Calculations on the ligand-exchange equilibrium [BF(OH)3]⁻ + HF ⇌ [BF2(OH)2]⁻ + H2O in water with PBE0-D3(BJ)/SMD//B3LYP-D4 with no outer waters (remark: not checked against measurements, and ωB97M-V/SMD's mean absolute error on binding constants is 8.1 log units) yield a log10(Keq) at T = 25 °C of 9.0.

Calculations on the conversion of [B(OH)3] to [B(C6H5O2)(OH)2] in water with uptake of C6H6O2 and release of H2O (ligand, in any protonation state: catecholate) with ωB97M-V/C-PCM//B3LYP-D4 with no outer waters (remark: not checked against measurements, and ωB97M-V/SMD's mean absolute error on binding constants is 8.1 log units) yield a log10(Keq) at T = 25 °C of -4.2.

Calculations on the aqueous equilibrium [SbF2(OH)(H2O)2] + HF ⇌ [SbF3(H2O)2] + H2O with ωB97M-V/SMD//B3LYP-D4 with 12 explicit outer waters plus a DLPNO-CCSD(T) correction found without them (remark: not checked against measurements, and ωB97M-V/SMD's mean absolute error on binding constants is 1.8 log units; a structure keeps a stray imaginary mode) yield a log10(Keq) at T = 25 °C of 2.9.

With PBE0-D3(BJ)/SMD//B3LYP-D4 with no outer waters, we obtain for the ligand-exchange equilibrium [TeO(HO2)(OH)4]⁻ + H2O2 ⇌ [TeO(HO2)2(OH)3]⁻ + H2O in water (ligand, in any protonation state: peroxide) (remark: not checked against measurements, and ωB97M-V/SMD's mean absolute error on binding constants is 8.1 log units) a log10(Keq) at T = 25 °C of 0.0.

Calculations on the ligand substitution [Hf(OH)2(H2O)6]²⁺ + H3PO4 ⇄ [Hf(HPO4)(H2O)6]²⁺ + 2 H2O in aqueous medium (ligand, in any protonation state: phosphate) with ωB97M-V/SMD//B3LYP-D4 with 12 explicit outer waters plus a DLPNO-CCSD(T) correction found without them (remark: not checked against measurements, and ωB97M-V/SMD's mean absolute error on binding constants is 1.8 log units) yield a log10(Keq) at T = 25 °C of 8.6.

With LC-ωPBE-D3(BJ)/SMD//B3LYP-D4 with no outer waters, we obtain for the aqueous equilibrium [SiO(OH)3]⁻ + C2H6O2 ⇌ [SiO(C2H5O2)(OH)2]⁻ + H2O (ligand, in any protonation state: ethylene glycol) (remark: not checked against measurements, and ωB97M-V/SMD's mean absolute error on binding constants is 8.1 log units) a log10(Keq) at T = 25 °C of 0.2.

With PBE0-D3(BJ)/SMD//B3LYP-D4 with no outer waters, we obtain for the conversion of [Si(OH)4] to [Si(C7H5O3)(OH)3] in water with uptake of C7H6O3 and release of H2O (ligand, in any protonation state: salicylate) (remark: not checked against measurements, and ωB97M-V/SMD's mean absolute error on binding constants is 8.1 log units) a log10(Keq) at T = 25 °C of -3.3.

Calculations on the aqueous equilibrium [NbO(OH)3(H2O)2] + C6H8O7 ⇌ [Nb(C6H6O7)(OH)3] + 3 H2O (ligand, in any protonation state: citrate) with r2SCAN-D4/SMD//B3LYP-D4 with no outer waters (remark: not checked against measurements, and ωB97M-V/SMD's mean absolute error on binding constants is 8.1 log units) yield a log10(Keq) at T = 25 °C of 9.6.

Calculations on the aqueous equilibrium [SiO(OH)3]⁻ + C3H4O4 ⇌ [Si(C3H2O4)(OH)3]⁻ + H2O (ligand, in any protonation state: malonate) with PBE0-D3(BJ)/SMD//B3LYP-D4 with no outer waters (remark: not checked against measurements, and ωB97M-V/SMD's mean absolute error on binding constants is 8.1 log units) yield a log10(Keq) at T = 25 °C of 6.4.

Calculations on the aqueous equilibrium [Ti(C2H4NO2)(OH)3(H2O)] + C2H5NO2 ⇌ [Ti(C2H4NO2)2(OH)2] + 2 H2O (ligand, in any protonation state: glycinate) with LC-ωPBE-D3(BJ)/SMD//B3LYP-D4 with no outer waters (remark: not checked against measurements, and ωB97M-V/SMD's mean absolute error on binding constants is 8.1 log units) yield a log10(Keq) at T = 25 °C of 4.5.

Calculations on Ti(OH)4(H2O)2 + C3H7NO3 = Ti(C3H6NO3)(OH)3(H2O) + 2 H2O (aqueous) (ligand, in any protonation state: L-serinate) with ωB97M-V/SMD//B3LYP-D4 with no outer waters (remark: not checked against measurements, and ωB97M-V/SMD's mean absolute error on binding constants is 8.1 log units) yield a log10(Keq) at T = 25 °C of 8.5 and a standard Gibbs free energy of reaction at 25 °C of -48.7 kJ mol⁻¹.

With LC-ωPBE-D3(BJ)/SMD//B3LYP-D4 with no outer waters, we obtain for the aqueous equilibrium [Zr(OH)4(H2O)2] + C4H6O6 ⇌ [Zr(C4H3O6)(OH)(H2O)3] + 2 H2O (ligand, in any protonation state: L-tartrate) (remark: not checked against measurements, and ωB97M-V/SMD's mean absolute error on binding constants is 8.1 log units) a log10(Keq) at T = 25 °C of 12.1.

Calculations on the ligand substitution [Zr(OH)2(H2O)6]²⁺ + NH2OH ⇄ [Zr(NH2O)(OH)(H2O)5]²⁺ + 2 H2O in aqueous medium (ligand, in any protonation state: hydroxylamine) with LC-ωPBE-D3(BJ)/SMD//B3LYP-D4 with no outer waters (remark: not checked against measurements, and ωB97M-V/SMD's mean absolute error on binding constants is 8.1 log units) yield a log10(Keq) at T = 25 °C of 9.0.

Calculations on Ti(OH)4(H2O)2 + C7H6O3 = Ti(C7H4O3)(OH)2(H2O)2 + 2 H2O (aqueous) (ligand, in any protonation state: salicylate) with ωB97M-V/SMD//B3LYP-D4 with 12 explicit outer waters (remark: not checked against measurements, and ωB97M-V/SMD's mean absolute error on binding constants is 1.8 log units) yield a log10(Keq) at T = 25 °C of 9.8 and a standard Gibbs free energy of reaction at 25 °C of -55.8 kJ mol⁻¹.

With PBE0-D3(BJ)/SMD//B3LYP-D4 with no outer waters, we obtain for the conversion of [Ge(OH)4] to [Ge(C6H4O2)(OH)2(H2O)] in water with uptake of C6H6O2 and release of H2O (ligand, in any protonation state: catecholate) (remark: not checked against measurements, and ωB97M-V/SMD's mean absolute error on binding constants is 8.1 log units) a log10(Keq) at T = 25 °C of -2.4.

Calculations on the solution equilibrium [MoO4]^2- + C9H7NO <=> [MoO3(C9H6NO)(OH)]^2- with water as the solvent (ligand, in any protonation state: 8-hydroxyquinolinate) with ωB97M-V/C-PCM//B3LYP-D4 with no outer waters (remark: not checked against measurements, and ωB97M-V/SMD's mean absolute error on binding constants is 8.1 log units) yield a log10(Keq) at T = 25 °C of -5.4.

Calculations on the solution equilibrium [WO4]^2- + C2H2O4 <=> [WO2(C2O4)(OH)2]^2- with water as the solvent (ligand, in any protonation state: oxalate) with PBE0-D3(BJ)/SMD//B3LYP-D4 with 12 explicit outer waters (remark: not checked against measurements, and ωB97M-V/SMD's mean absolute error on binding constants is 1.8 log units) yield a log10(Keq) at T = 25 °C of 9.1.

Calculations on the conversion of [SiF(OH)3] to [SiF2(OH)2] in water with uptake of HF and release of H2O with DLPNO-CCSD(T)/CBS//B3LYP-D4 plus ωB97M-V/SMD solvation with no outer waters (remark: not checked against measurements, and ωB97M-V/SMD's mean absolute error on binding constants is 8.1 log units) yield a log10(Keq) at T = 25 °C of 5.0.

Calculations on the aqueous equilibrium [RuOF4(HF)] + HF ⇌ [RuF6(H2O)] with LC-ωPBE-D3(BJ)/SMD//B3LYP-D4 with no outer waters (remark: not checked against measurements, and ωB97M-V/SMD's mean absolute error on binding constants is 8.1 log units) yield a log10(Keq) at T = 25 °C of -28.0.

Calculations on the conversion of [VO(OH)3] to [VO(H3SiO4)(OH)2] in water with uptake of H4SiO4 and release of H2O (ligand, in any protonation state: silicate) with r2SCAN-D4/SMD//B3LYP-D4 with 12 explicit outer waters (remark: not checked against measurements, and ωB97M-V/SMD's mean absolute error on binding constants is 1.8 log units) yield a log10(Keq) at T = 25 °C of 2.0.

With PBE0-D3(BJ)/SMD//B3LYP-D4 with no outer waters, we obtain for the ligand-exchange equilibrium [BF2(OH)2]⁻ + HF ⇌ [BF3(OH)]⁻ + H2O in water (remark: not checked against measurements, and ωB97M-V/SMD's mean absolute error on binding constants is 8.1 log units) a log10(Keq) at T = 25 °C of 8.6.

With LC-ωPBE-D3(BJ)/SMD//B3LYP-D4 with no outer waters, we obtain for the reaction [SiO2(OH)2]²⁻ + C6H6O2 ⇌ [SiO(C6H4O2)(OH)2]²⁻ + H2O in aqueous solution (ligand, in any protonation state: catecholate) (remark: not checked against measurements, and ωB97M-V/SMD's mean absolute error on binding constants is 8.1 log units) a log10(Keq) at T = 25 °C of 7.9.

With ωB97M-V/C-PCM//B3LYP-D4 with no outer waters, we obtain for the aqueous equilibrium [B(OH)3] + C4H6O6 ⇌ [B(C4H4O6)(OH)] + 2 H2O (ligand, in any protonation state: L-tartrate) (remark: not checked against measurements, and ωB97M-V/SMD's mean absolute error on binding constants is 8.1 log units) a log10(Keq) at T = 25 °C of -3.4.

Calculations on the aqueous conversion of TaO(OH)3(H2O)2, HSO4⁻ and H⁺ into Ta(SO4)(OH)3(H2O)2 plus H2O (ligand, in any protonation state: sulfate) with ωB97M-V/C-PCM//B3LYP-D4 with no outer waters and a literature proton hydration energy (remark: not checked against measurements, and ωB97M-V/SMD's mean absolute error on binding constants is 8.1 log units) yield a log10(Keq) at T = 25 °C of 7.1.